CaAu$_5$Zn [I$\bar{4}$m2, no. 119] by HSE → calculated E$_g$ 0.0 eV